Calculations on Ga on Hf's site near the interface of amorphous HfO2 on amorphous InGaZn4O7 (1.2 Å into the amorphous HfO2 from interface 2, at a site bonded to 6 O) with HISS (remark: one site in one model; a metastable level in HSE06; involves a charge at which the stack's own anions bond to each other; the same calculation in HSE06 missed its lab check) yield an ε(+1/0) − E_VBM, a-InGaZn₄O₇ of 1.88 eV.